DFT results

Task: estimate the r2SCAN+rVV10 result for an inhibitor layer of butylphosphonic acid (bound by BuPO3H2 + OH* → PC4H10O3* + H2O) on methylated amorphous SiO2 (a model of SiOCH), with 2.8 Si-CH3 and 1.4 OH per nm² (1.45 nm² cell) (remark: this method missed its lab check on layers' densities and losses; another form might fill its gaps; one patch of a glass that a learned potential made; the slab may have a lower form).
Answer: ΔE_rxn per added molecule, 0 → 0.7 nm⁻² -0.58 eV and ΔE_rxn per added molecule, 0.7 → 1.4 nm⁻² 0.41 eV